Crystal & Space group & Case & Theory & Result \\
\hline
Hf1 N2 Nb1 & P-6m2 & +2% uniaxial strain along [11-20] & PBEsol & cell length c 5.481 Å; crystal density 11.29 g cm⁻³; mean nearest-neighbour (NN) spacing 2.203 Å; shortest bond length from Nb to its first coordination sphere 2.191 Å; longest Nb bond length in the first coordination shell 2.215 Å; mean lateral strain ε_lat -0.473 % \\
As1 Lu2 O8 P1 & I-4m2 & -0.8% biaxial strain in the (100) plane & PBEsol & cell length c 6.005 Å; crystal density 6.921 g cm⁻³; mean nearest-neighbour (NN) spacing 1.720 Å; shortest bond length from Lu to its first coordination sphere 2.161 Å; longest Lu bond length in the first coordination shell 2.365 Å; out-of-plane strain normal to (100) 0.430 % \\
Ga2 Se1 Te1 & P3m1 & -1.6% uniaxial strain along [11-20] & PBE+D3(BJ) & cell length c 32.53 Å; crystal density 5.330 g cm⁻³; mean nearest-neighbour (NN) spacing 2.511 Å; shortest bond length from Ga to its first coordination sphere 2.437 Å; longest Ga bond length in the first coordination shell 2.641 Å; mean lateral strain ε_lat 0.362 % \\
Al11 Ni2 Ta1 Ti2 & P4mm & +1% biaxial strain in the (100) plane & PBE & cell length c 16.03 Å; crystal density 4.695 g cm⁻³; mean nearest-neighbour (NN) spacing 2.706 Å; shortest bond length from Ni to its first coordination sphere 2.572 Å; longest Ni bond length in the first coordination shell 2.929 Å; out-of-plane strain normal to (100) -0.735 % \\